Simulation summary

Crystal & Space group & Method & Remark & Mixing enthalpy with respect to P6/mmm BaGa5 and P6/mmm BaAu5 [meV per atom] \\
\hline
BaGaAu4 & P6/mmm & PBE & doubtful: it includes the strain energy of another functional's geometry & -60.26 \\